formula & system & theory & remark & excess stress per surface in the direction of the 5.04 Å cell edge (positive values tensile) [N/m] & excess in-plane normal force per unit width per face perpendicular to the 5.04 Å cell edge (positive in tension) [N/m] & per-face excess shear stress magnitude along the 5.04 Å cell vector [N/m] \\
\hline
a free-standing (101) film of 8 cation layers cut from polar orthorhombic (Pca21) Hf0.5Zr0.5O2 & polar axis c, Hf and Zr in alternate planes, with 2 × (F⁻ added on the positive face and O replaced by F on the negative face) per 37 Å² cell & r²SCAN+rVV10 & not checked against measurements; includes the effect of the field from its faces' net charge; it may have no barrier to the lower form; only metastable & 0.87 & 5.23 & 0.83 \\
unsupported (001) nanosheet comprising 2 cationic layers of t-HfO$_2$ (P42/nmc) & indices based on a 3.6 × 3.6 × 5.2 Å unit cell, F substituted for 2 O per 25 Å² on each face, 2 F per O removed & r²SCAN+rVV10 & not checked against measurements; the film left that phase as it relaxed, and what it became depends on the search & 0.38 & -2.64 & 0.01 \\